Within PBE0-D3(BJ)//ωB97X-D3(BJ), gas-phase Si3Cl8 fragmentation yielding Si(SiCl3)Cl2 and SiCl3 (parent molecule: octachlorotrisilane) (remark: not checked against measurements) is found to have a bond dissociation energy (BDE) at 0 K of 3.10 eV.
the reaction RuH2(g) → RuH(g) + H(g) was studied in B2GP-PLYP-D3(BJ)//ωB97X-D3(BJ) (remark: not checked against measurements), where its bond dissociation energy (BDE) at 0 K equals 2.52 eV.